DFT results

1. K2Li4SbAs in Pmm2: r²SCAN longest K–X distance (X = first-shell neighbor) 3.763 Å
2. CsKTi2O12I2 in C2, +0.8% biaxial strain in the (001) plane: HSE06 longest K–X distance (X = first-shell neighbor) 2.995 Å, strain perpendicular to the (001) plane -0.867 %